Simulation summary

Within SevenNet-0 (machine-learned potential), Ta2CrMnCo2 (space group C2/m, no. 12) is found to have a transverse speed of sound in a polycrystal of 1.929 km/s and an elastic Debye temperature of 275.2 K.